DFT results

MACE-MPA-0 (machine-learned potential) gives the (100) surface of Pt2Si (I4/mmm) (9.8 Å film) (remark: doubtful) a surface energy σ of 1.42 J m-2. HSE06@PBE predicts that a (0001)-oriented corundum-type Ga₂O₃ surface (slab thickness = 6.7 Å) has an ionization potential of 8.48 eV. HSE06@PBE gives Zr substituting for Nb (site 1 of 2) in KLiNb2O6 (C2) (1 in 6) a calculated width of the largest electronic gap close to E_F of 2.902 eV, a calculated occupied-unoccupied gap of 2.660 eV, a net spin magnetisation per cell of 1 Bohr magnetons and a highest spin moment of any atom of 0.292 Bohr magnetons. DFT (PBE) predicts that B substituting for C in BaCO3 (C2/m) (25% B) (remark: doubtful: a missing or small moment may come from starting with too little spin, or none) has a net spin magnetisation per cell of 0.000 Bohr magnetons and a highest spin moment of any atom of 0.000 Bohr magnetons. DFT (PBEsol) predicts that a P_C center in orthorhombic TaWCN (Pmm2, no. 25) (1/8 substitution) has an energy of substitution of 1.14 eV. DFT (PBEsol) gives the (010) surface of FeTi2P2Cl2 (Cm) (8.2 Å film) (remark: doubtful) a surface energy σ of 0.65 J m-2. DFT (PBE) gives a Cᵢ× center in Pu2C3-type La₂C₃ (La-rich case, periodic cell with 40 atoms) a formation enthalpy of 3.00 eV. DFT (PBE) predicts that a (11-20)-oriented hexagonal BeTiB surface (P-6m2, no. 187) (slab thickness = 6.6 Å) has an average distance from each atom to its closest neighbor of 2.002 Å, a film thickness t from the outermost nuclear positions of 5.136 Å and a shortest nearest-neighbor distance of 1.831 Å. PBE+D3 gives rhombohedral MgZnO₂ (R-3m, no. 166) (remark: doubtful: it includes the strain energy of another functional's geometry) an enthalpy of formation of -2.05 eV per atom. MACE-MPA-0 (machine-learned potential) predicts that monoclinic CsSbO₂ (C2/c, no. 15) has an average volume per atom of 25.0 Å³ per atom. DFT (PBE) predicts that the (010) surface of AlTaN2O (Cc) (6.1 Å film) has an ionization potential of 4.99 eV. DFT (r2SCAN) predicts that a neutral K vacancy in K2TaNbO6 (Fm-3m) (40-atom cell) has a mean radial shift ⟨Δr⟩ of the defect's first neighbours (negative if inward) of 0.020 Å and a maximum host-atom displacement Δr_max of 0.152 Å.